DFT results

According to r²SCAN, Sn2ZnAgCa (space group I-4m2) has a computed band gap in the presence of spin-orbit coupling of 0.00 eV. According to r²SCAN, Sn2Ir3Hf2 (space group R3m) has a computed band gap in the presence of spin-orbit coupling of 0.00 eV.